First-principles data

r2SCAN gives RhGe32Si31(211) in P-43m, cubic a surface energy of 1.31 J/m^2.
r2SCAN predicts that YTh3N in Pm-3m, cubic has a K0 of 80 GPa.
r2SCAN+rVV10 gives a neutral missing Te atom in Bi3InTe6 in R3m, rhombohedral (Te-rich) a formation enthalpy of 0.88 eV.
PBE0 gives orthorhombic Y2TiO5 in Pnma a formation energy of -3.62 eV atom⁻¹.